PET-OMat-S (machine-learned potential) predicts that Ca2SiS4 (space group #40) has an E_form of -1.51 eV atom⁻¹.
PBEsol gives Cs2WBr6 (space group Fm-3m) a bulk modulus of 13 GPa.
rev-vdW-DF2 predicts that Ti3WSSe7 (space group #156) (at the lattice parameters of WMo3SSe7) has a calculated bandgap energy of 0.00 eV.
HSE06 predicts that Ti3Ir2NiAl3 (space group P-62m) (+4.5% biaxial strain in the (0001) plane, other dimensions held) (remark: without LO-TO splitting) has a highest Γ-point phonon frequency of 316 cm^-1.
PBEsol predicts that Ti3WZn2 (space group P4/mmm) (on the lattice of Ti3WAl2) has an intrinsic resistivity at 300 K of 39.0 μΩ cm.
r2SCAN+rVV10 predicts that 3R-MoSSe (space group #160) (at 2 GPa) has a calculated min. direct gap of 1.724 eV.
rev-vdW-DF2 gives Ni2Pt2Co (space group #107) a density of electronic states g(E) within roughly 0.2 eV on either side of the Fermi level of 1.377 states/eV per atom, a spin polarization near EF of -56.67 % and a max. atomic spin moment ms of 1.792 μB.
r2SCAN gives InCu4Sc (space group #216) an E_form of -0.31 eV atom⁻¹.